When Ag2InGaSe4 [Ama2] is calculated with PW91, the E$_f$ is -0.4 eV per atom.